{"formula": "clean Pt(111)", "case": "reaction Ru(dmbd)(CO)3 → C9H9O3Ru* + H* (dissociative adsorption; dmbd = 2,3-dimethylbutadiene), surface cell area 1.07 nm²", "xc": "r²SCAN+rVV10", "remark": "its electronic state is in doubt", "Bader charge of the reacting Pt atom at the transition state [e]": 0.04, "Bader charge of the reacting C atom at the transition state [e]": -0.12, "Bader charge of the reacting H atom at the transition state [e]": 0.09}